Calculated properties

formula	symmetry	case	functional	computed minimum direct energy gap [eV]
GaIO$_6$Pb	P312	-	HSE06	3.525
AsCaMgSbSr	Cmc2$_1$	-	sX-LDA	1.417
Ca$_6$S$_5$	C2/m	-	r²SCAN	0.564
Ga6N5P	P31m	on the lattice of Al6N5P	r²SCAN0	4.004
HK$_3$S	Pm$\bar{3}$m	-	DD-RSH-CAM	5.348
MgTe$_2$Zn	P$\bar{4}$m2	(001) plane strained biaxially by -2.25%, remaining dimensions unchanged	r²SCAN+D4	2.461
Li2TeI6	P-31m	-	HSE06+D3	2.543
BeMg$_2$N$_2$	I4/mmm	-	PBE0-1/3	4.093